Within G₀W₀@r²SCAN, TlLaS2 in R-3m (start: r²SCAN) is found to have a minimum over k of E_c(k) − E_v(k) in r2SCAN-based G0W0 of 3.47 eV and an energy of the minimum direct gap above E_g in r²SCAN-based G₀W₀ of 0.53 eV.